{"formula": "monoclinic BiMnCl6", "sg": "No. 5", "xc": "HSE", "theoretical VBM–CBM gap [eV]": 1.59}
{"formula": "rhombohedral Ba2Pt6AlAs", "sg": "No. 166", "xc": "r²SCAN", "remark": "metallic, and in good metals electrons carry most of the heat", "B/G": 3.82, "compressional wave velocity [km/s]": 3.60, "sound velocity v_T (shear mode) [km/s]": 1.59, "average sound velocity [km/s]": 1.79, "Θ_D [K]": 191, "glass limit of κ_lat [W m⁻¹ K⁻¹]": 0.48}
{"formula": "hexagonal Cu5In", "sg": "No. 189", "xc": "r²SCAN", "average Bader volume of Cu [Å³]": 12.5, "average Bader volume of In [Å³]": 15.9}
{"formula": "monoclinic RbPrBeF6", "sg": "No. 11", "xc": "HSE", "remark": "4f levels left out", "theoretical smallest direct gap [eV]": 9.62}
{"formula": "monoclinic Ag5ZnAl6", "sg": "No. 12", "xc": "r²SCAN", "distance between the nearest zinc and aluminum atoms [Å]": 2.74, "distance between the nearest silver and aluminum atoms [Å]": 2.75}
{"formula": "tetragonal BiSn4S5", "sg": "No. 79", "xc": "r²SCAN+rVV10", "distance between the nearest tin and sulfur atoms [Å]": 2.71, "distance between the nearest bismuth and sulfur atoms [Å]": 2.84}
{"formula": "K2Na4BiSb", "sg": "P-6m2", "xc": "r²SCAN+rVV10 shifted to the HSE06 gap", "n_⊥c (λ = 589 nm)": 3.19, "refractive index along the c axis at 589 nm": 5.07}
{"formula": "tetragonal LaCuZnGe2", "sg": "No. 119", "xc": "r²SCAN", "Drude plasma energy ħΩ_p [eV]": 3.62, "Fermi-surface rms average of v_F [×10⁵ m/s]": 5.65, "product of electrical resistivity ρ and carrier mean free path λ [×10⁻¹⁶ Ω m²]": 22.9, "lowest Drude plasma frequency [eV]": 3.61, "maximum plasma frequency [eV]": 3.63, "ρλ product along the best axis [×10⁻¹⁶ Ω m²]": 21.2}
{"formula": "tetragonal Ag4AsSe5", "sg": "No. 79", "xc": "r²SCAN", "ratio of absorption cross-section to particle volume for a small sphere suspended in water at wavelengths of 400 to 700 nm [μm²/μm³]": 17, "ratio of absorption cross-section to particle volume for a small sphere suspended in water at wavelengths of 700 to 1350 nm [μm²/μm³]": 13}
{"formula": "Hf2CoPd", "sg": "C2/m", "xc": "r²SCAN", "net spin moment [μB/atom]": 0.00}
{"formula": "orthorhombic La3Pt4As4", "sg": "No. 71", "xc": "r²SCAN", "absorptive part ε_2 of the interband dielectric function averaged from 800 to 2500 nm": 25}
{"formula": "cubic Cs2CdSnCl6", "sg": "No. 225", "xc": "r²SCAN+rVV10", "E_f [eV atom⁻¹]": -1.78}
{"formula": "tetragonal Ni4Rh4Pt", "sg": "No. 139", "xc": "r²SCAN", "Drude plasma energy ħΩ_p [eV]": 5.10, "Fermi-surface rms average of v_F [×10⁵ m/s]": 4.07, "product of electrical resistivity ρ and carrier mean free path λ [×10⁻¹⁶ Ω m²]": 9.26, "lowest Drude plasma frequency [eV]": 5.01, "maximum plasma frequency [eV]": 5.27, "ρλ product along the best axis [×10⁻¹⁶ Ω m²]": 8.02}
{"formula": "MgRhAs", "sg": "P-62m", "xc": "r²SCAN", "unscreened Drude plasma energy [eV]": 4.17, "lowest principal unscreened plasma frequency [eV]": 1.65, "lowest bulk plasmon energy [eV]": 18.55, "total solar absorptance of an opaque surface [%]": 46, "VLT (10 nm film) [%]": 35, "width of the hyperbolic frequency range [eV]": 0.62}
{"formula": "antiferroelectric NaCN", "sg": "Pmmn", "xc": "r²SCAN", "energy above the convex hull [meV atom⁻¹]": 191, "cohesion energy [eV atom⁻¹]": 4.79, "crystal density [g cm⁻³]": 1.73, "experiment": "NaCN (Fm-3m): density 1.6 g/cm³ (298 K)"}
{"formula": "CaAu2Bi", "sg": "Fm-3m", "xc": "r²SCAN", "stiffness coefficient c11 [GPa]": 75.1, "stiffness coefficient c12 [GPa]": 70.0, "stiffness coefficient c44 [GPa]": 23.9}
{"formula": "orthorhombic Y3MgRhIr2Zn2", "sg": "No. 38", "xc": "r²SCAN", "principal EFG component V_zz at the Mg site [×10²¹ V/m²]": -0.90, "η_Q(Mg)": 0.13, "magnitude of C_Q(Mg) [MHz]": 4.33, "highest ν_NQR(Mg) [MHz]": 1.29, "principal EFG component V_zz at the Rh site [×10²¹ V/m²]": 6.10, "η_Q(Rh)": 0.32}
{"formula": "tetragonal MgZr9In2", "sg": "No. 123", "xc": "r²SCAN", "λ_dip (reflectance) [nm]": 420, "reflectance R(λ_dip) [%]": 52}
{"formula": "tetragonal GaCrCl2F", "sg": "No. 123", "xc": "r²SCAN+U", "volume per atom [Å³/atom]": 20.4}
{"formula": "monoclinic Sr3(BO3)2", "sg": "No. 12", "xc": "r²SCAN", "K_0 [GPa]": 89}
{"formula": "Rh3Pd2B2", "sg": "C2/m", "xc": "r²SCAN", "μ_0M_s [T]": 0.061, "spin polarisation P(E_F) [%]": -10}
{"formula": "Heusler LiIrGa2", "xc": "r²SCAN", "occupation n_5d per Ir atom": 8.2, "Ir 5d-band center vs. E_F (occupied states) [eV]": -2.97, "occupation n_4s per Ga atom": 1.1, "Ga 4s-band center vs. E_F (occupied states) [eV]": -7.43, "occupation n_4p per Ga atom": 2.2, "Ga 4p-band center vs. E_F (occupied states) [eV]": -4.11}
{"formula": "monoclinic Ba2Ag2F7", "sg": "No. 12", "xc": "r²SCAN", "K_0 [GPa]": 48}
{"formula": "Ti4Ga2CN", "sg": "P-3m1", "xc": "r²SCAN", "modulus of rigidity (G) [GPa]": 117, "modulus of elasticity in tension [GPa]": 282, "Poisson ratio": 0.20, "crystal density [g cm⁻³]": 5.59, "bulk modulus under hydrostatic loading [GPa]": 159, "A^U": 0.07}
{"formula": "Rb3OBr", "sg": "Pm-3m", "xc": "r²SCAN+rVV10", "volume per atom [Å³/atom]": 31.9}
{"formula": "orthorhombic MgPd4Pt", "sg": "No. 65", "xc": "r²SCAN", "g(E_F) [per eV per atom]": 1.06}
{"formula": "ZrFe3Zn9", "sg": "C2/m", "xc": "r²SCAN", "E_f [eV atom⁻¹]": -0.07}
{"formula": "rhombohedral CaMg2Au4Al", "sg": "No. 166", "xc": "r²SCAN", "CIELAB lightness L*": 85, "CIELAB a* (+ red, − green)": 2, "yellowness (b*)": -4, "C*_ab": 4}
{"formula": "monoclinic Sc2Mo2Ge2C", "sg": "No. 12", "xc": "r²SCAN", "product of resistivity and electron mean free path along the least favourable axis [×10⁻¹⁶ Ω m²]": 44.4}
{"formula": "tetragonal CuMg2InS4", "sg": "No. 121", "xc": "r²SCAN", "stiffness coefficient c11 [GPa]": 82.6, "stiffness coefficient c12 [GPa]": 57.8, "stiffness coefficient c13 [GPa]": 56.3, "stiffness coefficient c33 [GPa]": 83.7, "stiffness coefficient c44 [GPa]": 33.5, "stiffness coefficient c66 [GPa]": 35.0}
{"formula": "tetragonal Y2Ge2O7", "sg": "No. 96", "xc": "r²SCAN", "principal EFG component V_zz at the Y site [×10²¹ V/m²]": 6.75, "η_Q(Y)": 0.91, "principal EFG component V_zz at the Ge site [×10²¹ V/m²]": -8.22, "η_Q(Ge)": 0.53, "magnitude of C_Q(Ge) [MHz]": 38.9, "highest ν_NQR(Ge) [MHz]": 6.34}
{"formula": "AlSBr", "sg": "C2/m", "xc": "r²SCAN+rVV10", "energy above the convex hull [meV atom⁻¹]": 15, "cohesion energy [eV atom⁻¹]": 4.01, "crystal density [g cm⁻³]": 2.97}